Task: estimate the ωB97X-D3(BJ) result for gaseous BBr3(NCMe)⁻ (doublet, anion of: (acetonitrile)tribromoboron).
Answer: central atom–ligand distance d(B–Br) 2.036 Å, B–N interatomic distance 1.488 Å, smallest ∠(Br–B–Br) 108 °, max. bond angle Br-B-Br 109 °, smallest bromine–boron–nitrogen angle 109 ° and maximum bond angle θ(Br-B-N) 114 °

Q: What does ωB97X-D3(BJ) give for gaseous BBr2I (name: dibromoiodoborane)?
A: The central atom–ligand distance d(B–Br) is 1.891 Å, the B–I interatomic distance is 2.100 Å, the Br–B–Br angle is 120 ° and the angle Br-B-I is 120 °.

Task: estimate the ωB97X-D3(BJ) result for the bimolecular gas-phase abstraction step SiCl3 + BBr3 → SiBrCl3 + BBr2.
Answer: d(B-Br) for the reacting bond of reactant 1 1.89 Å, MBO(B–Br) for the reacting bond in the first reactant 1.38 and B Hirshfeld charge (first reactant) 0.09 e

Task: estimate the ωB97X-D3(BJ) result for the gas-phase abstraction BBr3 + SiH3 → BBr2 + SiH3Br.
Answer: d(B-Br) for the reacting bond of reactant 1 1.89 Å, MBO(B–Br) for the reacting bond in the first reactant 1.38 and B Hirshfeld charge (first reactant) 0.09 e

Task: estimate the ωB97X-D3(BJ) result for the homogeneous gas reaction in which BBr3 and AlH(CH3)2 swap ligands to yield BHBr2 and Al(CH3)2Br.
Answer: d(B-Br) for the reacting bond of reactant 1 1.89 Å, MBO(B–Br) for the reacting bond in the first reactant 1.38, B Hirshfeld charge (first reactant) 0.09 e, length of the reacting Al–H bond in the second reactant 1.59 Å, Al–H Mayer bond order in the second reactant (reacting bond) 0.94 and Hirshfeld charge on Al in the second reactant 0.55 e

Task: estimate the ωB97X-D3(BJ) result for the transition state of the gas-phase ligand exchange BBr3 + Si2H6 → BHBr2 + SiH3SiH2Br (singlet path).
Answer: distance between the B and Br atoms of the bond being broken 2.10 Å, Mayer bond order of the scissile boron–bromine bond 0.84, distance between the Si and H atoms of the bond being broken 1.91 Å, Mayer bond order of the scissile silicon–hydrogen bond 0.28, forming B–H bond length 1.23 Å and MBO(B···H) for the bond being formed 0.68

Task: estimate the PBE0-D3(BJ) result for gaseous BBr3(AsH3).
Answer: d_B-Br (central atom-ligand bond) 1.982 Å, d_B-As (central atom-ligand bond) 2.092 Å, IAO charge on the central B -0.21 e and q(B) of the central atom from Bader analysis 1.38 e

Task: estimate the ωB97X-D3(BJ) result for gaseous BBr2⁻ (singlet, anion of: boron dibromide).
Answer: central atom–ligand distance d(B–Br) 2.094 Å and Br–B–Br angle 102 °

Task: estimate the ωB97X-D3(BJ) result for the gas-phase conversion of BBr3 to BBr2OCHO via protonolysis by HCOOH with release of HBr.
Answer: d(B-Br) for the reacting bond of reactant 1 1.89 Å, MBO(B–Br) for the reacting bond in the first reactant 1.38, B Hirshfeld charge (first reactant) 0.09 e, length of the reacting H–O bond in the second reactant 0.97 Å and H–O Mayer bond order in the second reactant (reacting bond) 0.95

Task: estimate the ωB97X-D3(BJ) result for the exit-channel complex of the gas-phase BBr3 + AlCl3 → BBr2Cl + AlBrCl2 ligand exchange (spin multiplicity 1).
Answer: distance between the B and Br atoms whose bond is broken in the reaction 4.18 Å, B-Br Mayer bond order (bond broken by the reaction) 0.00, distance between the Al and Cl atoms whose bond is broken in the reaction 3.72 Å, Al-Cl Mayer bond order (bond broken by the reaction) 0.00, B-Cl internuclear distance for the bond formed in going from reactants to products 1.71 Å and B–Cl Mayer BO (bond made in the reaction) 1.44